Computed values

RPBE gives the (100) surface of CaCoSi2 in P21/m (remark: on (100), N next to Ca, H to Si) an energy of NH3's fragments side by side in RPBE of -0.76 eV.